First-principles data

Calculations on a surface O atom (bonded to Si, and to Mo of the adsorbate; 0.4 Å below the adsorbate-free surface's top heavy atom) beside reacted Mo(NMe2)4 (inserted into a surface Si-O bond) on amorphous SiO2 with a surface fluorine density of 4.1 nm⁻² (coverage 0.69 per nm²) with r²SCAN on r²SCAN+rVV10 geometries (remark: one small patch, and a learned potential made the glass; the surface is metastable, as it has a lower form; other products may be lower) yield a Bader charge of O (ground state) of -1.51 e and a Bader charge of O (with the core hole, counting its charge) of -0.86 e. With r²SCAN on r²SCAN+rVV10 geometries, we obtain for a surface O atom (bonded to 2 Al, and to B of the adsorbate; 0.1 Å below the adsorbate-free surface's top heavy atom; one of 2 alike) beside the adsorbed product of the step O-H* + O-BCl2* → (O)2BCl* + HCl (earlier: BCl3 binds at O-H and loses Cl as HCl) on hydroxylated α-Al2O3(0001) termination with 15.3 μ-OH/nm² (coverage 0.73 per nm²) (remark: the product may have lower forms) a Bader charge of O (ground state) of -1.65 e and a Bader charge of O (with the core hole, counting its charge) of -0.94 e. Calculations on a surface O atom (bonded to 2 Ga, and to Si of the adsorbate; 0.2 Å above the adsorbate-free surface's top heavy atom) beside reacted SiMe3Cl (split into C3H9Si (on O) and Cl (on Ga)) on bare β-Ga2O3(010) (coverage 0.73 per nm²) with r²SCAN on r²SCAN+rVV10 geometries (remark: the surface is metastable, as it has a lower form; other products may be lower) yield a Bader charge of O (ground state) of -1.46 e and a Bader charge of O (with the core hole, counting its charge) of -0.87 e. Calculations on the F(O)–Mg(Ti) complex in rutile TiO2 in P42/mnm (charge -1) with r²SCAN yield a Bader charge of O (one atom 2.1 Å from the defect's centre) of -1.19 e, a Bader charge of O (mean over 2 atoms 2.3 Å from the defect's centre) of -1.17 e, a Bader charge of O (one atom 2.4 Å from the defect's centre) of -1.18 e, a Bader charge of Ti (one atom 2.4 Å from the defect's centre) of 2.33 e, a Bader charge of Ti (one atom 2.9 Å from the defect's centre) of 2.33 e and a Bader charge of O (mean over 5 atoms 3.0 Å from the defect's centre) of -1.18 e. With r²SCAN, we obtain for the Li(Mg)–Sc(Mg) complex in B1 MgO (charge 0) a Bader charge of O (mean over 2 atoms 1.5 Å from the defect's centre) of -1.58 e, a Bader charge of O (mean over 2 atoms 2.6 Å from the defect's centre, the lower in value of 2 sorts there) of -1.66 e, a Bader charge of O (mean over 2 atoms 2.6 Å from the defect's centre, the higher in value of 2 sorts there) of -1.60 e, a Bader charge of O (mean over 2 atoms 3.3 Å from the defect's centre) of -1.66 e, a Bader charge of O (mean over 2 atoms 3.4 Å from the defect's centre) of -1.61 e and a Bader charge of Mg (mean over 3 atoms 3.8 Å from the defect's centre) of 1.67 e. With r²SCAN on r²SCAN+rVV10 geometries, we obtain for an O atom (bonded to H and C, and to Cu of the surface; donating an H bond to O) of intact adsorbed acetylacetone (enol) on clean Cu(100) (coverage 0.99 per nm²) a Bader charge of O (ground state) of -1.22 e, a Bader charge of O (with the core hole, counting its charge) of -0.79 e and an adsorbate's gain of Bader electrons with the core hole (which overstates the charge transfer) of 0.72. With r²SCAN, we obtain for the Ca(Zr)–V(O) complex in baddeleyite (ZrO2) (charge -2, on the O site with 3 Zr at 2.05 to 2.16 Å) (remark: the vacancy's electrons may be shared out unevenly) a Bader charge of O (one atom 3.1 Å from the defect's centre) of -1.33 e, a Bader charge of O (one atom 3.3 Å from the defect's centre) of -1.37 e, a Bader charge of Zr (one atom 3.4 Å from the defect's centre) of 2.64 e, a Bader charge of O (mean over 2 atoms 3.4 Å from the defect's centre) of -1.35 e, a Bader charge of O (one atom 3.5 Å from the defect's centre) of -1.32 e and a Bader charge of O (mean over 2 atoms 3.6 Å from the defect's centre) of -1.35 e. Calculations on the Ni(Y) defect in cubic Y2O3 (charge +1, on the Y site with 6 O at 2.28 Å, atom: O with 1 Ni at 1.99 Å and 3 Y at 2.33 to 2.36 Å, 2.0 Å from the defect) with r²SCAN yield a Bader charge of O (ground state) of -1.25 e and a change in the Bader charge of O (from the perfect crystal) of 0.22 e.